formula & space group & system & theory & remark & result \\
\hline
hexagonal wurtzite Al$_{0.75}$Sc$_{0.25}$N with 2.08% anion-site As doping & - & fully relaxed Al$_{36}$Sc$_{12}$N$_{47}$As supercell, one special quasi-random structure & r2SCAN+rVV10 & - & effective coordination number of Al 3.9; mean bond length of Al 1.904 Å; effective coordination number of Sc 4.0; mean bond length of Sc 2.084 Å; effective coordination number of N 3.8; mean bond length of N 1.933 Å \\
amorphous SiO2 with 4.1 Si-CH3 per nm² & - & etch step (*O)2Si(CH3)2 + H2O(g) → (*O)Si(CH3)2(OH) + *OH (H2O breaking the Si-O back bond), at the Si that starts bonded to O at 1.64, O at 1.65, C at 1.84 and C at 1.85 Å, whose 1.64 Å bond breaks, 1.45 nm² cell & r2SCAN+rVV10 & one patch of a glass that a learned potential made; one site of one small amorphous model & Si-O distance at the transition state (a bond that the reaction forms) 1.84 Å; O-H distance at the transition state (a bond that the reaction forms) 1.47 Å; O-H distance at the transition state (a bond that the reaction breaks) 1.05 Å; Si-O distance at the transition state (a bond that the reaction breaks) 2.06 Å; lower bound on the transition state's imaginary frequency 342 cm-1 \\
gaseous SbCl2(NCO) & - & name: dichloro(isocyanato)antimony & PBE0-D3(BJ)//ωB97X-D3(BJ) & not checked against measurements & vertical ionization energy 10.69 eV; adiabatic ionization energy 10.09 eV; vertical electron affinity 0.55 eV; adiabatic electron affinity 1.97 eV; anion vertical detachment energy 3.58 eV \\
gas-phase electron-impact dissociative ionization e + CaF$_{2}$ → CaF⁺ + F + 2e & - & - & ωB97M-V//ωB97X-D3(BJ) & not checked against measurements & thermochemical threshold energy at 0 K 11.77 eV \\
dissociation of adsorbed CHCHCHCHCHCH into adsorbed CHCHCHCHCHC and H on Co(0001) & - & - & optB88-vdW//rev-vdW-DF2 & not checked against measurements & reaction energy (each species adsorbed separately) -0.02 eV \\
amorphous InGaZnO4 of low density (5.53 g/cm³) & - & O atom (bonded to 1 Ga and 2 Zn; 3.41 Å from the defect) at an O vacancy (charge +2; the missing O was bonded to 2 Ga and 2 Zn; nearest metals Zn at 2.1 Å, Ga at 2.3 Å, Ga at 2.4 Å, Zn at 2.4 Å and Ga at 2.9 Å) & DFT-r2SCAN & such values missed their lab check; a learned potential made the glass & quadrupole coupling C_Q of ¹⁷O 3.48 MHz; field-gradient asymmetry η 0.76 \\
the reaction NH3* → NH2* + H* on Ru(10-15) precovered with 8.9 O per nm² & - & 1.35 nm² cell & r2SCAN+rVV10//rev-vdW-DF2 & the same calculation in rev-vdW-DF2 missed its lab check on clean surfaces' barriers; the barrier may be too high, as the path starts above the reactants' lowest state; the layer rearranges into a higher form than its reference, and a lower one may exist; the search may have missed a lower arrangement of the layer & energy of the transition state less that on the clean surface, both relative to the gas 0.94 eV \\
the aqueous cleavage of the Si-O bond of SiF3-OB(OH)3⁻ (a cluster model of borosilicate glass) by H3PO4 & - & 3 further explicit waters, etchant at 1 mol/L, associative path & LC-ωPBE-D3(BJ)/SMD//B3LYP-D4 & this method missed its lab check & Gibbs energy barrier at 25 °C (largest rise from the reactants or any minimum reached first) 27.4 kJ/mol; log10 of the Eyring rate per bond in s⁻¹ (25 °C, 1 mol/L of etchant) 8.0 \\
single Na atom adsorbed on a free-standing 1H-MoS$_{2}$ monolayer containing one substitutional Re at one Mo site & - & - & RPBE on r2SCAN+rVV10 geometries & the same calculation in r2SCAN+rVV10 missed its lab check & binding energy (at its deepest site, against the free atom, positive if bound) 1.13 eV; energy relative to the free atom (at the transition state for passing through) 6.25 eV; energy relative to an adatom on the pristine sheet (at its deepest site) -0.26 eV; energy relative to an adatom on the pristine sheet (at the transition state for passing through) 7.12 eV \\
a free-standing (001) film of 6 cation layers cut from polar orthorhombic (Pca21) HfO2 & - & polar axis c, at +1.5% biaxial strain, with 1 × (OH⁻ added on the positive face and H⁺ added on the negative face) per 27 Å² cell & HSE06 on r2SCAN+rVV10 geometries & not checked against measurements; sensitive to the arrangement of H; the k-mesh can miss a band edge & electron affinity (from the bulk band edge, polarization's positive face) 1.54 eV; electron affinity (from the bulk band edge, polarization's negative face) 1.18 eV \\
OH-covered Si-terminated tetragonal MoSi$_{2}$(112) & - & lateral cell area: 1.24 nm² & rev-vdW-DF2 & the surface itself rearranges & work function (12.9 per nm²) 4.47 eV; mean Bader charge per adsorbate (12.9 per nm²) -0.81 e \\
SnCl$_{4}$/α-Al$_{2}$O$_{3}$(0001) (clean surface) & - & coverage 0.73 per nm², reacted: split into SnCl3 (on Al and O) and Cl (on Al), 1 Sn-Cl bond opened & HSE06-D3//r2SCAN+rVV10 & not checked against measurements; other products may be lower & reactive adsorption energy from the gas (negative if exothermic) -4.24 eV \\
β-Si$_{3}$N$_{4}$(0001) surface terminated with 6.0 NH$_{2}$ and 6.0 NH per nm² & - & band of the antisymmetric N-H stretch of weakly hydrogen-bonded NH2 bonded to Si (4 modes per cell) at the reacting site before the step N-H* + SiMe3(NMe2) → N-SiMe2(NMe2)* + CH4, A$_{cell}$ = 1.5 nm² & r2SCAN+rVV10 & - & mean length of the stretching bonds 1.011 Å; Cartesian force constant between the bond's two atoms (along the bond) 41.8 eV/Å²; hydrogen-bond length from H to N 2.24 Å \\
amorphous Si$_{3}$N$_{4}$ bearing 4.3 NH$_{2}$ and 4.3 NH nm⁻² compared with amorphous SiO$_{2}$ bearing 4.1 OH nm⁻² & - & initial uptake of HfCl4 after the inhibitor butanal (100 Pa; a full layer wherever it stays), p$_{precursor}$ = 10 Pa & transition-state theory on r2SCAN+rVV10 (no better than guessing on published processes) & this method missed its lab check on sticking probabilities; first steps on ideal surfaces, not a film's selectivity; one patch of a glass that a learned potential made; the slab has a lower form; this approach missed its lab check on selectivity & log10 of the uptake rate on Si3N4 over that on SiO2 (150 °C) 0.0; log10 of the uptake rate on Si3N4 over that on SiO2 (250 °C) 0.0; log10 of the uptake rate on Si3N4 over that on SiO2 (350 °C) 0.0 \\
Rh & Fm$\bar{3}$m, cubic & substitutional Bi & LAK + defect scattering theory & - & residual resistivity in the dilute limit 3.71 μΩ cm per at.% \\
the gas-phase dissociative electron attachment e⁻ + ZnMe(StBu) → Zn(StBu)⁻ + CH3 & - & - & B2GP-PLYP-D3(BJ)//ωB97X-D3(BJ) & not checked against measurements & thermochemical threshold energy at 0 K 1.40 eV \\